Computed values

| Crystal | Symmetry | Theory | Remark | Result |
|---|---|---|---|---|
| ordered Mg0.5Zn0.5S | No. 115 | r²SCAN+rVV10 | - | elongation ratio of the Wulff shape 1; equilibrium morphology flatness 1.02; percentage of total facet area from the dominant form in the equilibrium morphology 65 %; mean surface energy of the equilibrium morphology 0.72 J/m^2; formation energy ΔE_f for a 5 nm crystallite -1.166 eV atom⁻¹; sphericity Ψ of the equilibrium particle shape 0.91 |
| BaPtSb (barium platinum antimonide) | No. 187 | r²SCAN+rVV10 | - | elongation ratio of the Wulff shape 1; equilibrium morphology flatness 1; mean surface energy of the equilibrium morphology 0.84 J/m^2; formation energy ΔE_f for a 5 nm crystallite -0.877 eV atom⁻¹; sphericity Ψ of the equilibrium particle shape 0.95 |
| wurtzite indium mononitride | No. 186 | r²SCAN | - | elongation ratio of the Wulff shape 1.23; equilibrium morphology flatness 1; percentage of total facet area from the dominant form in the equilibrium morphology 36.8 %; mean surface energy of the equilibrium morphology 1.61 J/m^2; sphericity Ψ of the equilibrium particle shape 0.93 |
| Mn-Ga compound Mn5Ga6 | No. 12 | r²SCAN | - | elongation ratio of the Wulff shape 1.05; equilibrium morphology flatness 1.01; percentage of total facet area from the dominant form in the equilibrium morphology 32 %; mean surface energy of the equilibrium morphology 1.162 J/m^2; formation energy ΔE_f for a 5 nm crystallite -0.040 eV atom⁻¹; sphericity Ψ of the equilibrium particle shape 0.93 |
| PbSnTe2 | P4/mmm | r²SCAN+rVV10 | - | elongation ratio of the Wulff shape 1; equilibrium morphology flatness 1; percentage of total facet area from the dominant form in the equilibrium morphology 27 %; mean surface energy of the equilibrium morphology 0.37 J/m^2; formation energy ΔE_f for a 5 nm crystallite -0.282 eV atom⁻¹; sphericity Ψ of the equilibrium particle shape 0.94 |
| Y4Al2O9 | P21/c | r²SCAN+rVV10 | - | elongation ratio of the Wulff shape 1.16; equilibrium morphology flatness 1.11; percentage of total facet area from the dominant form in the equilibrium morphology 57 %; mean surface energy of the equilibrium morphology 1.37 J/m^2; formation energy ΔE_f for a 5 nm crystallite -3.583 eV atom⁻¹; sphericity Ψ of the equilibrium particle shape 0.867 |
| Ce-Pd-Al compound CePd2Al | No. 62 | r²SCAN | - | elongation ratio of the Wulff shape 1.15; equilibrium morphology flatness 1.02; percentage of total facet area from the dominant form in the equilibrium morphology 25 %; mean surface energy of the equilibrium morphology 1.223 J/m^2; formation energy ΔE_f for a 5 nm crystallite -0.681 eV atom⁻¹; sphericity Ψ of the equilibrium particle shape 0.96 |
| Y4AlSe3 (yttrium aluminum selenide) | No. 221 | r²SCAN+rVV10 | - | elongation ratio of the Wulff shape 1; equilibrium morphology flatness 1; mean surface energy of the equilibrium morphology 0.826 J/m^2; formation energy ΔE_f for a 5 nm crystallite -1.468 eV atom⁻¹ |
| TiHCl | No. 166 | r²SCAN | - | elongation ratio of the Wulff shape 1; percentage of total facet area from the dominant form in the equilibrium morphology 90 % |
| Sc4InTe6 (scandium indium telluride) | No. 63 | r²SCAN+rVV10 | - | elongation ratio of the Wulff shape 1.04; equilibrium morphology flatness 1.009; percentage of total facet area from the dominant form in the equilibrium morphology 37 %; mean surface energy of the equilibrium morphology 0.53 J/m^2; formation energy ΔE_f for a 5 nm crystallite -1.097 eV atom⁻¹; sphericity Ψ of the equilibrium particle shape 0.91 |
| Y2Mg3In3 | Pmmm | r²SCAN+rVV10 | - | elongation ratio of the Wulff shape 1.04; equilibrium morphology flatness 1.06; percentage of total facet area from the dominant form in the equilibrium morphology 36 %; mean surface energy of the equilibrium morphology 1.179 J/m^2; formation energy ΔE_f for a 5 nm crystallite -0.215 eV atom⁻¹; sphericity Ψ of the equilibrium particle shape 0.96 |
| Mn3FeGe2 (manganese iron germanide) | No. 72 | r²SCAN | - | elongation ratio of the Wulff shape 1.06; equilibrium morphology flatness 1.22; mean surface energy of the equilibrium morphology 1.207 J/m^2; formation energy ΔE_f for a 5 nm crystallite -0.016 eV atom⁻¹; sphericity Ψ of the equilibrium particle shape 0.91 |
| RbCO2F | No. 11 | r²SCAN | - | elongation ratio of the Wulff shape 1.221; equilibrium morphology flatness 1.6; percentage of total facet area from the dominant form in the equilibrium morphology 41 %; mean surface energy of the equilibrium morphology 0.10 J/m^2; formation energy ΔE_f for a 5 nm crystallite -1.935 eV atom⁻¹; sphericity Ψ of the equilibrium particle shape 0.82 |
| Ca3Bi2O (calcium bismuth oxide) | No. 63 | r²SCAN+rVV10 | - | elongation ratio of the Wulff shape 1.08; equilibrium morphology flatness 1.133; percentage of total facet area from the dominant form in the equilibrium morphology 26 %; mean surface energy of the equilibrium morphology 0.72 J/m^2; formation energy ΔE_f for a 5 nm crystallite -1.543 eV atom⁻¹; sphericity Ψ of the equilibrium particle shape 0.94 |
| Nb3Si2 (niobium silicide) | No. 127 | r²SCAN | - | elongation ratio of the Wulff shape 1; equilibrium morphology flatness 1.01; percentage of total facet area from the dominant form in the equilibrium morphology 48 %; mean surface energy of the equilibrium morphology 2.212 J/m^2; formation energy ΔE_f for a 5 nm crystallite -0.429 eV atom⁻¹; sphericity Ψ of the equilibrium particle shape 0.96 |
| GdAgTe2 (gadolinium silver telluride) | No. 113 | r²SCAN+rVV10 | - | elongation ratio of the Wulff shape 1; equilibrium morphology flatness 1.16; percentage of total facet area from the dominant form in the equilibrium morphology 26 %; mean surface energy of the equilibrium morphology 0.61 J/m^2; formation energy ΔE_f for a 5 nm crystallite -0.916 eV atom⁻¹; sphericity Ψ of the equilibrium particle shape 0.95 |
| ScCoSi (scandium cobalt silicide) | No. 62 | r²SCAN | - | elongation ratio of the Wulff shape 1.24; equilibrium morphology flatness 1.035; percentage of total facet area from the dominant form in the equilibrium morphology 37 %; mean surface energy of the equilibrium morphology 1.83 J/m^2; formation energy ΔE_f for a 5 nm crystallite -0.571 eV atom⁻¹; sphericity Ψ of the equilibrium particle shape 0.93 |
| Ti2SiC MAX phase | - | r²SCAN+rVV10 | - | elongation ratio of the Wulff shape 1.31; equilibrium morphology flatness 1; percentage of total facet area from the dominant form in the equilibrium morphology 45 %; mean surface energy of the equilibrium morphology 2.47 J/m^2; formation energy ΔE_f for a 5 nm crystallite -0.635 eV atom⁻¹; sphericity Ψ of the equilibrium particle shape 0.94 |
| Co-Pt compound Co13Pt3 | No. 187 | r²SCAN | - | elongation ratio of the Wulff shape 1; equilibrium morphology flatness 1.04; percentage of total facet area from the dominant form in the equilibrium morphology 28 %; mean surface energy of the equilibrium morphology 2.20 J/m^2; formation energy ΔE_f for a 5 nm crystallite 0.153 eV atom⁻¹; sphericity Ψ of the equilibrium particle shape 0.96 |
| Ta5Sb4 (tantalum antimonide) | No. 87 | r²SCAN | - | elongation ratio of the Wulff shape 1.89; equilibrium morphology flatness 1; percentage of total facet area from the dominant form in the equilibrium morphology 68 %; mean surface energy of the equilibrium morphology 0.967 J/m^2; formation energy ΔE_f for a 5 nm crystallite -0.026 eV atom⁻¹; sphericity Ψ of the equilibrium particle shape 0.84 |
| YHf2B6 (yttrium hafnium boride) | No. 191 | r²SCAN | - | elongation ratio of the Wulff shape 1.07; equilibrium morphology flatness 1; mean surface energy of the equilibrium morphology 2.688 J/m^2; formation energy ΔE_f for a 5 nm crystallite -0.671 eV atom⁻¹; sphericity Ψ of the equilibrium particle shape 0.94 |
| Hf5N4 (hafnium nitride) | No. 166 | r²SCAN | - | elongation ratio of the Wulff shape 1.05; equilibrium morphology flatness 1; percentage of total facet area from the dominant form in the equilibrium morphology 58.5 %; mean surface energy of the equilibrium morphology 1.69 J/m^2; formation energy ΔE_f for a 5 nm crystallite -1.489 eV atom⁻¹; sphericity Ψ of the equilibrium particle shape 0.85 |
| Ti-Ta compound TiTa8 | No. 139 | r²SCAN+rVV10 | - | elongation ratio of the Wulff shape 1.02; equilibrium morphology flatness 1; mean surface energy of the equilibrium morphology 2.79 J/m^2; formation energy ΔE_f for a 5 nm crystallite 0.418 eV atom⁻¹; sphericity Ψ of the equilibrium particle shape 0.96 |
| BaIrO5 | P-1 | r²SCAN | with most of the surface rearranged | elongation ratio of the Wulff shape 1.1; equilibrium morphology flatness 1.35; percentage of total facet area from the dominant form in the equilibrium morphology 34 %; mean surface energy of the equilibrium morphology 0.26 J/m^2; formation energy ΔE_f for a 5 nm crystallite -1.263 eV atom⁻¹ |